{"compound": "θ-aluminum(III) oxide", "space_group": "C2/m", "system": "complex of O-site N and O-site N (N_O–N_O), charge -1, spin 1/2, on the O site with 3 Al at a mean 1.79 Å and the O site with 3 Al at a mean 1.79 Å, about C2h symmetry, nucleus: O with 3 Al at 1.75 to 1.90 Å, 2.81 Å from the atom with the most spin, mean of 4 alike", "method": "r2SCAN on HSE06 geometries", "remark": "this charge is never the stable one", "quadrupole coupling eQVzz/h of ¹⁷O [MHz]": 2.81, "net spin on the atom (in its Voronoi cell) [electrons]": 0.005}
{"compound": "the reaction Al(C2H5)3* → Al(C2H5)2* + C2H5* on Al-terminated Al3Ti(110) precovered with 7.1 Br per nm²", "system": "1.4 nm² cell", "method": "harmonic transition-state theory on RPBE//rev-vdW-DF2", "remark": "the layer has a lower arrangement that the search missed; the surface itself rearranges; the search may have missed a lower arrangement of the layer; may include a further rebuilding of the surface; only an estimate, as no saddle converged; may be too fast, as any rise to the separated fragments isn't counted", "log10 of the reaction probability per collision from the gas (300 °C, if the layer doesn't block it)": -30.2}
{"compound": "the reaction HCOOH* → CHOH* + O* on Ir(111) precovered with 2.9 CH2CHCH2 per nm²", "system": "1.03 nm² cell", "method": "rev-vdW-DF2", "remark": "not checked against measurements", "reaction energy (each species adsorbed separately) [eV]": 0.21}
{"compound": "O vacancy near the interface of Al-doped HfO2/SiO2 on Si(001)", "system": "0.8 Å into the amorphous SiO2 from interface 2, the first interface of SiO2 with HfO2, total charge 0, reaction: Si-Si + HF → Si-F + H-Si", "method": "HISS", "remark": "one path at one site in one model; may include a change elsewhere in the stack; not checked against measurements", "forward barrier [eV]": 0.94, "reverse barrier [eV]": 2.50, "reaction energy (final less initial state) [eV]": -1.56}